* W₂TaScC₄ (P6₃mc, #186): PBEsol D_calc 12.40 g cm⁻³, formation energy with respect to competing phases 37 meV/atom, DOS at the Fermi level 0.19 per eV per atom
* AlLaSrGeO₆ (F4̄3m, #216): r²SCAN D_calc 6.40 g cm⁻³, formation energy with respect to competing phases 30 meV/atom, E_coh per atom 6.07 eV per atom
* Cd(NH3)F2 (R3m): r2SCAN+D4 D_calc 4.10 g cm⁻³, formation energy with respect to competing phases 62 meV/atom
* InBa₃N₃ (P6₃/m, #176): r²SCAN D_calc 5.60 g cm⁻³, formation energy with respect to competing phases 149 meV/atom, E_coh per atom 3.78 eV per atom
* Cd₂HgMgSe₄ (I4̄2m, #121): r2SCAN+rVV10 D_calc 5.70 g cm⁻³, formation energy with respect to competing phases 18 meV/atom, E_coh per atom 2.78 eV per atom
* NbTa₃GeC₃S (C2/m, #12): r²SCAN D_calc 10.68 g cm⁻³, formation energy with respect to competing phases 137 meV/atom, E_coh per atom 7.24 eV per atom, DOS at the Fermi level 0.33 per eV per atom
* AgPt₆Hf (R3m, #160): r²SCAN D_calc 19.01 g cm⁻³, E_coh per atom 6.00 eV per atom, DOS at the Fermi level 0.70 per eV per atom
* Ba₃SiO (R3̄, #148): r2SCAN+rVV10 D_calc 4.58 g cm⁻³, formation energy with respect to competing phases 242 meV/atom, E_coh per atom 4.07 eV per atom, DOS at the Fermi level 0.45 per eV per atom
* CuGa (P63/mmc): r2SCAN+rVV10 D_calc 8.28 g cm⁻³, formation energy with respect to competing phases 101 meV/atom, E_coh per atom 3.60 eV per atom, DOS at the Fermi level 0.23 per eV per atom
* Ni₂CoTa (Amm2, #38): r²SCAN D_calc 12.49 g cm⁻³, formation energy with respect to competing phases 12 meV/atom, E_coh per atom 5.75 eV per atom, DOS at the Fermi level 0.24 per eV per atom
* Dy5Mo(BO3)6 (P-1): r²SCAN D_calc 6.06 g cm⁻³
* Mg2In4SeS7 (P-1): r2SCAN+rVV10 D_calc 4.29 g cm⁻³, E_coh per atom 3.78 eV per atom
* HfTe₄ (P4/mcc, #124): r2SCAN+rVV10 D_calc 7.31 g cm⁻³, formation energy with respect to competing phases 20 meV/atom, E_coh per atom 3.92 eV per atom, DOS at the Fermi level 0.20 per eV per atom
* Zr₃N (P6₃22, #182): LDA D_calc 6.88 g cm⁻³, formation energy with respect to competing phases 16 meV/atom, DOS at the Fermi level 0.62 per eV per atom
* Hf₇Al₁₅BeAsO₄₀ (P1, #1): r2SCAN0 D_calc 5.65 g cm⁻³, formation energy with respect to competing phases 122 meV/atom
* AuPt₆PdZr₂ (C2/m, #12): PBEsol D_calc 17.26 g cm⁻³, DOS at the Fermi level 0.42 per eV per atom
* MoCuCsTe₄ (I4̄, #82): r2SCAN+rVV10 D_calc 5.66 g cm⁻³, formation energy with respect to competing phases 77 meV/atom, E_coh per atom 3.40 eV per atom
* Cu₁₂Bi₁₁GdCaSr₁₁S₃₆ (Pm, #6): r²SCAN D_calc 5.49 g cm⁻³, formation energy with respect to competing phases 23 meV/atom, E_coh per atom 3.95 eV per atom
* CaY3CuAu3Si4 (P-6m2): r²SCAN D_calc 7.24 g cm⁻³, formation energy with respect to competing phases 35 meV/atom, E_coh per atom 4.74 eV per atom, DOS at the Fermi level 0.54 per eV per atom
* SiOS₃ (P3₁, #144): r2SCAN+rVV10 D_calc 2.00 g cm⁻³, formation energy with respect to competing phases 164 meV/atom, E_coh per atom 4.36 eV per atom
* InNi₂Sc₂ (I4₁/amd, #141): r²SCAN D_calc 6.15 g cm⁻³, formation energy with respect to competing phases 17 meV/atom, E_coh per atom 4.48 eV per atom, DOS at the Fermi level 0.57 per eV per atom
* LiNaSiB₃ (P6₃mc, #186): r²SCAN D_calc 1.80 g cm⁻³, formation energy with respect to competing phases 50 meV/atom, E_coh per atom 4.47 eV per atom
* VCuK₂Se₄ (Fddd, #70): r2SCAN+rVV10 D_calc 3.95 g cm⁻³, formation energy with respect to competing phases -17 meV/atom, E_coh per atom 3.75 eV per atom
* NiMg₃LiO₅ (Cm, #8): r2SCAN+U D_calc 4.09 g cm⁻³, formation energy with respect to competing phases 27 meV/atom
* ScVO₄ (scandium vanadate) (P1̄, #2): r2SCAN+rVV10 D_calc 4.14 g cm⁻³, formation energy with respect to competing phases 32 meV/atom, E_coh per atom 6.56 eV per atom [experiment: ScVO4 (I41/amd): density = 3600 kg/m³]
* Pt₇PbBa₁₆O₂₄ (Amm2, #38): r²SCAN D_calc 8.01 g cm⁻³, formation energy with respect to competing phases 13 meV/atom, E_coh per atom 5.17 eV per atom
* CuV₂O₆ (copper metavanadate) (P1̄, #2): r2SCAN+U+rVV10 D_calc 4.26 g cm⁻³, formation energy with respect to competing phases 44 meV/atom
* Zn₃MgSe₄ (I4̄2m, #121): r2SCAN+rVV10 D_calc 4.78 g cm⁻³, formation energy with respect to competing phases 17 meV/atom, E_coh per atom 3.18 eV per atom
* NiTiB₂O₆ (R3̄, #148): r2SCAN+U D_calc 4.15 g cm⁻³, formation energy with respect to competing phases -8 meV/atom
* Lu₂O₂Te (P2₁/m, #11): PBEsol D_calc 9.05 g cm⁻³, formation energy with respect to competing phases -97 meV/atom
* SbAs7O20 (P1): r²SCAN D_calc 4.83 g cm⁻³, formation energy with respect to competing phases 61 meV/atom, E_coh per atom 4.03 eV per atom
* Zr5TaN6 (C2/m): r²SCAN D_calc 8.47 g cm⁻³, formation energy with respect to competing phases 72 meV/atom, E_coh per atom 7.21 eV per atom, DOS at the Fermi level 0.35 per eV per atom